Computed values

According to TM, a neutral Mn-on-W antisite in WCrMn4 in F-43m (24-atom cell) has an electronic DOS in a window of about ±0.4 eV centered on the Fermi energy of 1.313 states/eV per atom, a spin polarization near E$_{F}$ of -9.16 % and a largest on-site spin moment of 2.654 μB. According to DFT-PBEsol, D019 Ti3In in P63/mmc has an electronic DOS in a window of about ±0.4 eV centered on the Fermi energy of 1.248 states/eV per atom. According to DFT-PBEsol, As replacing W (As$_{W}$) in D019 WCo$_{3}$ (1 in every 6 substituted) has an electronic DOS in a window of about ±0.4 eV centered on the Fermi energy of 0.933 states/eV per atom, a spin polarization near E$_{F}$ of -2.14 %, a M$_{tot}$ per cell of 3.241 μB and a largest on-site spin moment of 0.219 μB. According to hybrid DFT (HSE06), Ga replacing In (Ga$_{In}$) (11-fold site) in Pd$_{2}$In$_{3}$ in #164 (1 in every 27 substituted) has an electronic DOS in a window of about ±0.4 eV centered on the Fermi energy of 0.225 states/eV per atom. According to r²SCAN+SOC, Hg replacing Zn (Hg$_{Zn}$) (next to 1 Rh, 9 Ti and 4 Zn) in Ti$_{3}$RhZn$_{2}$ in #99 (1 in every 8 substituted) has an electronic DOS in a window of about ±0.4 eV centered on the Fermi energy of 0.697 states/eV per atom. At the hybrid DFT (HSE06) level, a neutral Ga vacancy in Zr2PtGa3 in P63/mmc (36-atom cell) shows an electronic DOS in a window of about ±0.4 eV centered on the Fermi energy of 0.632 states/eV per atom. At the DFT (LDA) level, Fe$_{6}$GaSi in #123 shows an electronic DOS in a window of about ±0.4 eV centered on the Fermi energy of 0.995 states/eV per atom, a spin polarization near E$_{F}$ of -3.60 % and a largest on-site spin moment of 2.512 μB. According to r²SCAN+rVV10, Ge3Te4 in R-3m has an electronic DOS in a window of about ±0.4 eV centered on the Fermi energy of 0.482 states/eV per atom. At the DFT (LDA) level, a neutral Y vacancy defect (Vac$_{Y}$) in YAlSi in #157 (54-atom supercell) shows an electronic DOS in a window of about ±0.4 eV centered on the Fermi energy of 0.440 states/eV per atom. At the DFT-PBEsol level, a neutral Sr vacancy defect (Vac$_{Sr}$) in Sr$_{2}$PdNi$_{3}$Sn$_{4}$ in #115 (30-atom supercell) shows an electronic DOS in a window of about ±0.4 eV centered on the Fermi energy of 0.630 states/eV per atom. According to PBEsol+SOC, Ti$_{3}$AuH$_{3}$ in #223 has an electronic DOS in a window of about ±0.4 eV centered on the Fermi energy of 0.547 states/eV per atom. According to MS-B86bl, a neutral Re vacancy defect (Vac$_{Re}$) (4-fold site) in Mo$_{2}$Re$_{2}$S$_{5}$Te$_{3}$ in #6 (48-atom supercell) has an electronic DOS in a window of about ±0.4 eV centered on the Fermi energy of 0.344 states/eV per atom. According to DFT (r2SCAN), Bi substituting for Nb (next to 3 S and 3 Se) in Nb2Sn2S7Se in P3m1 (1 in 6) has an electronic DOS in a window of about ±0.4 eV centered on the Fermi energy of 0.342 states/eV per atom. At the HISS level, W$_{11}$Mo$_{5}$ in #6 shows an electronic DOS in a window of about ±0.4 eV centered on the Fermi energy of 0.313 states/eV per atom. According to r²SCAN+rVV10, Ir replacing Ga (Ir$_{Ga}$) in FeCo$_{2}$Ga in #225 (1 in every 8 substituted) has an electronic DOS in a window of about ±0.4 eV centered on the Fermi energy of 0.341 states/eV per atom, a spin polarization near E$_{F}$ of -0.12 %, a M$_{tot}$ per cell of 46.01 μB and a largest on-site spin moment of 3.025 μB. At the HSE06+D3(BJ) level, Ga replacing Pt (Ga$_{Pt}$) (next to 5 S and 1 Se) in Pt$_{4}$S$_{3}$Se$_{3}$Te$_{2}$ in #1 (1 in every 8 substituted) shows an electronic DOS in a window of about ±0.4 eV centered on the Fermi energy of 0.172 states/eV per atom. According to HSE03, Cu$_{2}$HgGeS$_{2}$Te$_{2}$ in #42 (remark: doubtful: the average over energy may be far from the value at the Fermi level itself, and can even change the other way) has an electronic DOS in a window of about ±0.4 eV centered on the Fermi energy of 0.046 states/eV per atom. According to hybrid DFT (HSE06), Sb replacing Sn (Sb$_{Sn}$) in ScZr$_{3}$Sn$_{2}$ in #115 (1 in every 8 substituted) has an electronic DOS in a window of about ±0.4 eV centered on the Fermi energy of 0.644 states/eV per atom. According to DFT-PBEsol, SrPdRhGe$_{2}$ in #119 has an electronic DOS in a window of about ±0.4 eV centered on the Fermi energy of 0.604 states/eV per atom. According to DFT (r2SCAN), a neutral Pd self-interstitial (Pd$_{i}$) in Ba$_{5}$Pd$_{2}$Bi in #69 (32-atom supercell) has an electronic DOS in a window of about ±0.4 eV centered on the Fermi energy of 0.746 states/eV per atom. According to DFT-PBEsol, V substituting for Nb in Sr3Nb2O7 in I4/mmm (1 in 4) has an electronic DOS in a window of about ±0.4 eV centered on the Fermi energy of 0.238 states/eV per atom, a spin polarization near E$_{F}$ of 6.06 %, a M$_{tot}$ per cell of 1.83 μB and a largest on-site spin moment of 1.272 μB. According to DFT-PBEsol, a neutral Mg vacancy defect (Vac$_{Mg}$) in MgPd$_{2}$Zn in #139 (32-atom supercell) has an electronic DOS in a window of about ±0.4 eV centered on the Fermi energy of 0.242 states/eV per atom. According to r²SCAN+rVV10, Ni$_{3}$Pt in #194 has an electronic DOS in a window of about ±0.4 eV centered on the Fermi energy of 1.139 states/eV per atom, a spin polarization near E$_{F}$ of -72.73 % and a largest on-site spin moment of 0.844 μB. According to DFT (r2SCAN), a neutral Zn vacancy (5-fold site) in CaZn2Sn2 in P4/nmm (30-atom cell) has an electronic DOS in a window of about ±0.4 eV centered on the Fermi energy of 0.252 states/eV per atom.